{"formula": "H-terminated Si(001)-(2×1) except at the reaction site", "case": "reaction CH3* + H* → CH4(g) (recombinative desorption) at the two atoms of one dimer (Si-CH3 and Si-H), A = 2.36 nm² per surface cell", "xc": "transition-state theory on rev-vdW-DF2//r2SCAN+rVV10", "remark": "r2SCAN+rVV10 missed its lab check on barriers", "decadic logarithm of the kinetic constant for passing over the barrier, k in s⁻¹, at 400 °C": -6.7, "decadic logarithm of the kinetic constant for passing over the barrier, k in s⁻¹, at 600 °C": -2.0, "decadic logarithm of the kinetic constant for passing over the barrier, k in s⁻¹, at 800 °C": 0.9, "decadic logarithm of the kinetic constant for passing over the barrier, k in s⁻¹, at 1000 °C": 2.9}
{"formula": "amorphous SiO2 with 4.1 OH/nm²", "case": "reaction O-H* + O-AlMeCl* → (O)2AlCl* + CH4 (later ligand exchange; following O-H* + AlMe2Cl → O-AlMeCl* + CH4; the grafted Al is bonded to one O and one OH of the surface), A = 1.45 nm² per surface cell", "xc": "transition-state theory on ωB97M-V//r2SCAN+rVV10", "remark": "r2SCAN+rVV10 missed its lab check on barriers; one patch of a glass that a learned potential made", "decadic logarithm of the kinetic constant for passing over the barrier, k in s⁻¹, at 100 °C": -5.5, "decadic logarithm of the kinetic constant for passing over the barrier, k in s⁻¹, at 200 °C": -1.6, "decadic logarithm of the kinetic constant for passing over the barrier, k in s⁻¹, at 300 °C": 1.0, "decadic logarithm of the kinetic constant for passing over the barrier, k in s⁻¹, at 400 °C": 2.8}